Computed values

According to r²SCAN+rVV10, one CH4 molecule in amorphous As2Se3 (at one cell's lowest site, centred 2.63 Å from the nearest atom of the undisturbed glass, closest contact H to Se 2.70 Å, at rest) (remark: a learned potential made the glass) has a highest harmonic frequency of the guest (host atoms fixed) of 3130 1/cm, a 2nd highest harmonic normal-mode frequency of the gas species with the glass network fixed of 3120 1/cm, a 3rd highest harmonic normal-mode frequency of the gas species with the glass network fixed of 3100 1/cm, a 4th highest harmonic frequency of the guest (host atoms fixed) of 2990 1/cm, a 5th highest harmonic frequency of the guest (host atoms fixed) of 1520 1/cm and a 6th highest harmonic frequency of the guest (host atoms fixed) of 1510 1/cm.